Simulation summary

[vdW-DF] TiWO5 (space group Amm2, no. 38), under biaxial strain of +2.4% in the (010) plane, other dimensions fixed (remark: doubtful): density of states within about 0.2 eV of the Fermi level = 0.085 states/eV per atom
[MS2] ReSSe, sheet (remark: doubtful): work function = 4.22 eV
[LDA (VWN)] NaCd3 (space group Pm-3m, no. 221): density of states within about 0.2 eV of the Fermi level = 0.354 states/eV per atom
[PBE] PtNiSi2 (space group Pmn21), -3% uniaxial strain along [010]: volume = 13.8 Å³/atom
[PBE] GeSi5C6 (space group P3m1), at 6 GPa (remark: doubtful: the differences between the cells may be largely numerical noise or rounding): mean electron mass = 0.44 m_e
[LDA] Pb3CGe2 (space group P3m1, no. 156): density of states within about 0.2 eV of the Fermi level = 0.221 states/eV per atom
[PBE] HfRuSe4 (space group P4/mmm), on the lattice of HfSnSe4: calculated band gap = 0.00 eV
[LDA] In (indium) (space group I-43d, no. 220), (001) in-plane biaxial strain of -3% (remark: doubtful): energy relative to the unstrained cell = 6.306 meV/atom